An As dopant on a Ge site (site 2 of 6) in Ge6Si5C (space group No. 6) (1 of 12 replaced) was studied in DFT (LDA) (remark: doubtful: it includes the strain energy of another functional's geometry), where its substitution energy equals 0.16 eV.